{"formula": "γ′-Ni3Al", "sg": "Pm-3m", "case": "(111) surface, 6.1 Å film", "xc": "SevenNet-l3i5 (machine-learned potential)", "surface energy [J/m²]": 1.96}
{"formula": "monoclinic Ge2SiN4", "sg": "P2_1/m, no. 11", "case": "(010) slab, 6.1 Å film", "xc": "DFT (PBEsol)", "remark": "doubtful: it includes the strain energy of another functional's geometry", "surface energy [J/m²]": 2.24}
{"formula": "anatase-type zirconia", "case": "(110) slab, 5.7 Å film", "lab value": "ZrO2 (amorphous): mean surface energy = 0.7 J/m² (surface enthalpy, derived from calorimetric data)", "xc": "PET-OMat-S+D3(BJ) (machine-learned potential)", "surface energy [J/m²]": 1.60}
{"formula": "orthorhombic CsPbBr3", "sg": "Pnma", "case": "(010) surface, 9.1 Å film", "xc": "DFT (r2SCAN)", "remark": "doubtful: it includes the strain energy of another functional's geometry", "surface energy [J/m²]": 0.19}
{"formula": "L12 MnPt3", "sg": "Pm-3m", "case": "(111) surface, 6.7 Å film", "xc": "DFT (PBEsol)", "surface energy [J/m²]": 2.05}
{"formula": "hcp La", "sg": "P63/mmc", "case": "(10-10) surface, 15.9 Å film", "xc": "DFT (PBE)", "remark": "doubtful: it includes the strain energy of another functional's geometry", "surface energy [J/m²]": 0.74}
{"formula": "tetragonal AgO4I", "sg": "I-42m, no. 121", "case": "(110) slab, 14.7 Å film", "xc": "DFT (PBE)", "surface energy [J/m²]": 0.06}
{"formula": "orthorhombic tetraindium triselenide", "sg": "Pnnm, no. 58", "case": "(110) slab, 9.3 Å film", "xc": "WC", "remark": "doubtful: it includes the strain energy of another functional's geometry", "surface energy [J/m²]": 0.39}
{"formula": "MnP-type zirconium monotelluride", "sg": "Pnma, no. 62", "case": "(100) slab, 7.4 Å film", "xc": "optB88-vdW", "remark": "doubtful: it includes the strain energy of another functional's geometry", "surface energy [J/m²]": 1.18}
{"formula": "trigonal Hf2ZrCN2", "sg": "P-3m1, no. 164", "case": "(10-10) slab, 8.4 Å film", "xc": "r²SCAN+rVV10", "remark": "doubtful: it includes the strain energy of another functional's geometry", "surface energy [J/m²]": 3.15}
{"formula": "C49 HfSi2", "sg": "Cmcm", "case": "(110) surface, 10.7 Å film", "xc": "PET-OMAD-S (machine-learned potential)", "surface energy [J/m²]": 1.98}
{"formula": "monoclinic BaSeS", "sg": "Cc, no. 9", "case": "(010) slab, 7.2 Å film", "xc": "PET-OMat-S (machine-learned potential)", "surface energy [J/m²]": 0.51}
{"formula": "MoAlB MAB phase", "case": "(001) slab, 4.6 Å film", "xc": "DFT (PBEsol)", "surface energy [J/m²]": 3.02}
{"formula": "zinc-blende indium antimonide", "sg": "F-43m, no. 216", "case": "(110) slab, 11.4 Å film", "xc": "PET-OMat-S (machine-learned potential)", "surface energy [J/m²]": 0.35}
{"formula": "rhombohedral ScAlN2", "sg": "R-3m, no. 166", "case": "(10-10) slab, 4.4 Å film", "xc": "PET-MAD-S 1.6 (machine-learned potential)", "surface energy [J/m²]": 2.99}
{"formula": "cubic boron nitride", "case": "(110) slab, 7.7 Å film", "xc": "DFT-LDA", "remark": "doubtful: it includes the strain energy of another functional's geometry", "surface energy [J/m²]": 3.43}
{"formula": "trigonal GaAl2P3", "sg": "P3m1, no. 156", "case": "(11-20) slab, 3.9 Å film", "xc": "revPBE", "remark": "doubtful: it includes the strain energy of another functional's geometry", "surface energy [J/m²]": 0.62}
{"formula": "rhombohedral aluminum phosphide", "sg": "R-3m, no. 166", "case": "(0001) slab, 19.7 Å film", "xc": "PET-OMAD-S (machine-learned potential)", "surface energy [J/m²]": 1.20}
{"formula": "orthorhombic GeSc2Se2Te2", "sg": "Imm2, no. 44", "case": "(100) slab, 8.4 Å film", "xc": "DFT (PBE)", "remark": "doubtful: it includes the strain energy of another functional's geometry", "surface energy [J/m²]": 0.19}
{"formula": "tetragonal Ca2Au2Pb", "sg": "P4/mbm, no. 127", "case": "(100) slab, 11.9 Å film", "xc": "DFT (PBEsol)", "surface energy [J/m²]": 0.89}
{"formula": "tetragonal sodium zinc antimonide", "sg": "P4/nmm, no. 129", "case": "(100) slab, 6.6 Å film", "xc": "RPBE", "remark": "doubtful: it includes the strain energy of another functional's geometry", "surface energy [J/m²]": 0.38}
{"formula": "gamma-TiCu", "sg": "P4/nmm", "case": "(100) surface, 4.7 Å film", "xc": "DFT (PBEsol)", "remark": "doubtful: it includes the strain energy of another functional's geometry", "surface energy [J/m²]": 2.26}
{"formula": "monoclinic MgPb4SnS6", "sg": "P2/m, no. 10", "case": "(110) slab, 10.8 Å film", "xc": "SevenNet-l3i5 (machine-learned potential)", "surface energy [J/m²]": 0.30}
{"formula": "L12 LuGa3", "case": "(111) slab, 12.2 Å film", "xc": "WC", "remark": "doubtful: it includes the strain energy of another functional's geometry", "surface energy [J/m²]": 1.10}